First-principles data

Zn2PdAg3Mg2 [Fmmm] was studied in PET-OMat-S (machine-learned potential) (remark: doubtful: the cell and its end members may not have kept one structure), where its mixing energy relative to MgAg2Zn and MgPd2Zn in the P4/mmm structure equals 8.445 meV per atom.
Within PET-OMat-S (machine-learned potential), ZnPdAgMg [Pmmm] (remark: doubtful: the cell and its end members may not have kept one structure) is found to have a mixing energy relative to MgAg2Zn and MgPd2Zn in the P4/mmm structure of 11.54 meV per atom.